Calculated properties

At the ωB97M-V//r²SCAN+rVV10 level, the reaction O-[C4H12NSi]* + Hf(OiPr)4 → O-Hf(OiPr)3* + [C4H12NSi]OiPr (Hf(OiPr)4 = tetraisopropoxohafnium) at a full inhibitor layer of bis(dimethylamino)dimethylsilane (bound by SiMe2(NMe2)2 + H* → SiC4H12N* + C2H7N; 1.7 per nm²), less one molecule per cell, on amorphous HfO₂ with 6.7×10¹⁴ OH/cm² (A = 1.19 nm² per cell) (remark: not checked against measurements; one patch of a glass that a learned potential made) shows a saddle-point energy relative to the isolated reactants of -0.42 eV, an E(adsorbed products) − E(separated reactants) of -1.39 eV and a ΔEr for non-interacting reactants going to non-interacting products of -0.20 eV. According to optB88-vdW//r²SCAN+rVV10, the reaction ZnEt2 → ZnEt* + Et* (ZnEt2 = diethylzinc) at a full inhibitor layer of butanethiol (bound by BuSH → C4H9S* + ½ H2; 5.6 per nm²), less one molecule per cell, on bare TiN(100) (1.78 nm² cell) (remark: not checked against measurements; other bonds change too; the inhibitors move aside, over an unknown barrier; the reference layer relaxed to a lower form; the top may be a constrained point on the way into the layer) has a saddle-point energy relative to the isolated reactants of 0.44 eV and an ETS(inhibited) − ETS(uninhibited), each at its best site of 0.28 eV. According to transition-state theory on optB88-vdW//r²SCAN+rVV10, the reaction Ru(EtCp)2 → C14H17Ru* + H* (by C-H scission; Ru(EtCp)2 = bis(ethylcyclopentadienyl)ruthenium) at a full inhibitor layer of (tert-butyl)(dimethylamino)dimethylsilane (bound by SiMe2(tBu)(NMe2) → SiC8H20N* + ½ H2; 1.9 per nm²) on pristine Ru(0001) (A = 1.57 nm², P = 10 Pa) (remark: not checked against measurements; an unconfirmed saddle; the inhibitors move aside, over an unknown barrier; with estimated vibrations) has an Arrhenius Ea of the reaction from the adsorbed state at 250 °C of 1.86 eV, a base-10 logarithm of the unimolecular rate constant from the adsorbed state in s⁻¹ at 250 °C of -5.1, a log10 of the back-reaction rate constant in s⁻¹ at 250 °C of 6.9 and a log10 of the reactive sticking coefficient at 250 °C of -14.3. At the r²SCAN+rVV10 level, H2O adsorbed on a full inhibitor layer of 1,3-dimethylimidazol-2-ylidene (bound by IMe → C5H7N2* + ½ H2; 3.4 per nm²) on pristine W(110) (A = 1.48 nm² per cell) (remark: this method missed its lab check on layers' densities and losses) shows a molecular adsorption energy (negative if bound) of -0.41 eV. At the transition-state theory on ωB97M-V//r²SCAN+rVV10 level, the reaction O-[C5H10F3Si]* + HfCl4 → O-HfCl3* + [C5H10F3Si]Cl at a full inhibitor layer of (dimethylamino)dimethyl(3,3,3-trifluoropropyl)silane (bound by SiMe2(C2H4CF3)(NMe2) + H* → SiC5H10F3* + C2H7N; 2.1 per nm²) on amorphous SiO₂ with 4.1×10¹⁴ OH/cm² (A = 1.45 nm², P = 10 Pa) (remark: not checked against measurements; one patch of a glass that a learned potential made; the slab has a lower form; with estimated vibrations) shows a base-10 logarithm of the unimolecular rate constant from the adsorbed state in s⁻¹ at 250 °C of -5.6.